Simulation summary

- melt-quenched amorphous InGaZnO4 (quench rate 270 K/ps), Zn atom (bonded to 4 O; 2.86 Å from the defect) at an O vacancy holding two H (charge +2; as one H on metal and a hydroxyl; the missing O was bonded to 2 In, 1 Ga and 1 Zn; nearest metals Ga at 1.7 Å, Zn at 2.2 Å, In at 2.3 Å, In at 2.3 Å and In at 3.7 Å): HSE06 on r2SCAN geometries (remark: such values missed their lab check; a learned potential made the glass) C_Q (e²qQ/h) of ⁶⁷Zn 22.0 MHz
- amorphous InZnO_x (In/Zn = 1/3), Zn atom (bonded to 4 O at 1.89 to 2.04 Å) (the lower in coupling of 2 such), sample 3, generated by quenching, no defect introduced: LAK on r2SCAN geometries (remark: such values missed their lab check; a learned potential made the glass) C_Q (e²qQ/h) of ⁶⁷Zn -26.2 MHz
- amorphous InZnO_x (In/Zn = 1/2), Zn atom (neighbours O at 1.90, 1.91 and 1.95 Å; H at 1.85 Å; nearest metal In at 3.04 Å; 1.85 Å from the defect) at an O vacancy holding two H (charge +2; as one H on metal and a hydroxyl; the missing O was bonded to 2 In and 2 Zn; nearest metals Zn at 1.9 Å, In at 2.0 Å, In at 2.3 Å, Zn at 3.0 Å and Zn at 3.5 Å): DFT-r2SCAN (remark: such values missed their lab check; a learned potential made the glass) C_Q (e²qQ/h) of ⁶⁷Zn 30.3 MHz, η_Q 0.49
- amorphous 1:1:4 indium-gallium-zinc oxide, Zn atom (bonded to 4 O at 1.92 to 2.03 Å), sample 4, generated by quenching, no defect introduced: DFT-r2SCAN (remark: such values missed their lab check; a learned potential made the glass) C_Q (e²qQ/h) of ⁶⁷Zn 21.0 MHz, η_Q 0.65
- amorphous 1:3:6 indium-gallium-zinc oxide, Zn atom (bonded to 4 O at 1.93 to 2.09 Å), sample 2, generated by quenching, no defect introduced: DFT-r2SCAN (remark: such values missed their lab check; a learned potential made the glass) C_Q (e²qQ/h) of ⁶⁷Zn 24.0 MHz, η_Q 0.36
- amorphous In-Ga-Zn oxide (In:Ga:Zn = 4:2:3), Zn atom (bonded to 5 O; 3.88 Å from the defect) at an O vacancy (charge +2; the missing O was bonded to 1 In, 1 Ga and 2 Zn; nearest metals Zn at 2.3 Å, Zn at 2.3 Å, Ga at 2.9 Å, Ga at 3.2 Å and In at 3.7 Å): HSE06 on r2SCAN geometries (remark: such values missed their lab check; a learned potential made the glass; includes a lasting rearrangement of the glass) C_Q (e²qQ/h) of ⁶⁷Zn 7.3 MHz
- amorphous 3:1:1 indium-gallium-zinc oxide, Zn atom (neighbours O at 1.93, 2.08, 2.12 and 2.12 Å; H at 1.78 Å; nearest metal In at 3.08 Å; 1.78 Å from the defect) at an O vacancy holding two H (charge 0; as two H on metals; the missing O was bonded to 2 In and 2 Zn; nearest metals Zn at 1.9 Å, In at 2.2 Å, Zn at 2.5 Å, In at 2.5 Å and Zn at 3.0 Å): HSE06 on r2SCAN geometries (remark: such values missed their lab check; a learned potential made the glass; the sign means little, as η is near 1) C_Q (e²qQ/h) of ⁶⁷Zn -21.6 MHz, η_Q 0.99